Calculated properties

ScNbCS in R3m, -2.4% uniaxial strain along [0001] / PET-OMAD-S (machine-learned potential) / volume: 13.7 Å³ per atom